triclinic C13H18N4S in P-1, #2; r2SCAN+rVV10; energy of formation: -0.04 eV per atom
trigonal WMoTe2Se2 in P3m1, #156; r2SCAN+rVV10; calculated least direct gap with spin-orbit coupling: 0.19 eV
AgPbSF in P4/nmm; DFT (r2SCAN); energy above hull: 14 meV/atom; cohesive energy: 3.54 eV/atom; density: 8.00 g/cm³; formation energy with spin-orbit coupling: -1.074 eV/atom
orthorhombic Fe4Co in Fmmm, #69; DFT (r2SCAN); plasma frequency: 6.42 eV; rms Fermi velocity: 6.22 ×10⁵ m/s; resistivity times mean free path: 9.27 ×10⁻¹⁶ Ω m²; lowest plasma frequency: 6.27 eV; highest plasma frequency: 6.61 eV; resistivity times mean free path along best axis: 8.04 ×10⁻¹⁶ Ω m²